Computed values

Compound & System & Method & Remark & Result \\
\hline
Si(100)-(2×1), with one H on each dimer atom & reaction Si-H* + SiMe3(NHSiMe3) → Si-SiMe3* + SiMe3(NH2) (ligand exchange on a hydrogen-ended surface), 1.18 nm² cell & r2SCAN+rVV10 & - & zero-point correction to the activation barrier (from the adsorbed state) 0.09 eV; zero-point correction to the transition-state energy (relative to the separated reactants) 0.09 eV; zero-point correction to the adsorption energy before reaction 0.00 eV; zero-point correction to the reaction energy (from the separated reactants to the separated products) 0.07 eV \\
otherwise hydrogen-terminated Si(110) surface & reaction SiCl3* + H* → SiCl2* + HCl(g) (elimination from an adsorbed fragment; the group's Cl leaves with the other site's H, and its Si atom bonds to that site) at two bonded surface atoms (Ge-SiCl3 and Ge-H), A_cell = 1.25 nm² & r2SCAN+rVV10 & the saddle may be that of another motion & zero-point correction to the activation barrier -0.06 eV \\
α-cristobalite SiO₂(101) with 4.9 single Si-OH groups per nm² & reaction O-Hf(C5H5)(NMe2)2* + iPrOH → O-Hf(C5H5)(NMe2)(OiPr)* + HNMe2 (co-reactant's ligand exchange; following O-H* + HfCp(NMe2)3 → O-Hf(C5H5)(NMe2)2* + HNMe2; the grafted Hf is bonded to one O of the surface), in-plane supercell area 1.63 nm² & r2SCAN+rVV10 & - & zero-point correction to the activation barrier (from the adsorbed state) -0.11 eV; zero-point correction to the transition-state energy (relative to the separated reactants) -0.08 eV; zero-point correction to the adsorption energy before reaction 0.03 eV \\
AlN(0001), with NH2 on three in four of the top Al atoms and NH3 on the rest & etch step *Al + *NH2 + HF(g) + HF(g) → *Al-F + HF(g) + NH3(g) (HF turning NH2 into NH3, with a second HF as the proton's relay), 1.00 nm² cell & r2SCAN+rVV10 & the polar slab has an unscreened field; the saddle covers only a later part of the step & zero-point correction to the activation barrier (from the start of the path) 0.05 eV; zero-point correction to the transition-state energy (relative to the separated reactants) 0.27 eV \\
otherwise adsorbate-free Al₀.₂₅Ga₀.₇₅N(10-10) surface & reaction Mg(C5H5)2(g) + NH2* → NH(MgC5H5)* + C5H6(g) (exchange with a surface group; the two bonds swap partners) at a surface Ga atom, H bonded to a neighbouring N, A = 1.29 nm² per cell & r2SCAN+rVV10 & crowded by its periodic images; one random arrangement of the alloy; the saddle covers only a later part of the step & zero-point correction to the activation barrier (from the start of the path) -0.12 eV; zero-point correction to the transition-state energy (relative to the separated reactants) -0.08 eV \\
amorphous AlOF & ligand transfer F* + Sn(acac)2 → acac* + SnF(acac), which hands acac to a top Al atom (originally bonded to 4 F and 2 O), 1.39 nm² cell & r2SCAN+rVV10 & crowded by its periodic images; one site of one small amorphous model; the saddle covers only part of the step; the saddle may be that of another motion; the starting site has a lower form & zero-point correction to the activation barrier (from the adsorbed state) -0.01 eV; zero-point correction to the transition-state energy (relative to the separated reactants) -0.01 eV \\
bare Al(111) surface & etch step HCl(g) → Cl (on 1 Al) + H (on 3 Al) (HCl breaking its H-Cl bond), 1.10 nm² slab cell & r2SCAN+rVV10 & - & zero-point correction to the activation barrier (from the adsorbed state) -0.10 eV; zero-point correction to the transition-state energy (relative to the separated reactants) -0.10 eV; zero-point correction to the adsorption energy before reaction 0.01 eV; zero-point correction to the reaction energy (from the separated reactants to the product) 0.00 eV \\
bare anatase TiO2(101) & reaction MoO2Cl* → MoO2* + Cl* (further dissociation; following MoO2Cl2 → MoO2Cl* + Cl*; the grafted Mo is bonded to two O of the surface), 1.16 nm² cell & r2SCAN+rVV10 & - & zero-point correction to the activation barrier -0.01 eV; zero-point correction to the reaction energy 0.00 eV \\
clean Si₀.₇₅Ge₀.₂₅(001)-(2×1) strained to Si (−1.0%) & reaction Al (adatom) + Si (top layer) → Al (top layer) + Si (adatom) (an adatom's exchange into the top layer), in-plane supercell area 2.36 nm² & r2SCAN+rVV10 & one random arrangement of the alloy & zero-point correction to the activation barrier -0.02 eV; zero-point correction to the reaction energy 0.00 eV \\
bare Ge(100), with buckled dimers (p(2×2)) & etch step CH3Cl(g) → CH3 (on 1 Ge) + Cl (on 1 Ge) (CH3Cl breaking its C-Cl bond), 1.28 nm² cell & r2SCAN+rVV10 & - & zero-point correction to the activation barrier (from the adsorbed state) -0.04 eV; zero-point correction to the transition-state energy (relative to the separated reactants) -0.01 eV; zero-point correction to the adsorption energy before reaction 0.03 eV; zero-point correction to the reaction energy (from the separated reactants to the product) 0.00 eV \\
β-Si₃N₄(0001) with OH and NH coverages of 6.0 and 6.0 nm⁻² & etch step (*N)2(*NH)SiF + HCl(g) → (*N)(*NH)SiClF + *NH (HCl breaking the Si-N back bond (to *N)), A_cell = 1.50 nm² & r2SCAN+rVV10 & the surface is metastable, as it has a lower form & zero-point correction to the activation barrier (from the adsorbed state) 0.07 eV; zero-point correction to the transition-state energy (relative to the separated reactants) 0.12 eV; zero-point correction to the adsorption energy before reaction 0.05 eV; zero-point correction to the reaction energy (from the separated reactants to the product) 0.13 eV \\
monoclinic-phase HfO₂(-111) with no adsorbates & reaction SiMe3Cl → SiMe3* + Cl* (dissociative adsorption), in-plane supercell area 1.31 nm² & r2SCAN+rVV10 & - & zero-point correction to the activation barrier (from the adsorbed state) -0.02 eV; zero-point correction to the transition-state energy (relative to the separated reactants) -0.02 eV; zero-point correction to the adsorption energy before reaction 0.00 eV; zero-point correction to the reaction energy (from the separated reactants to the product) 0.00 eV \\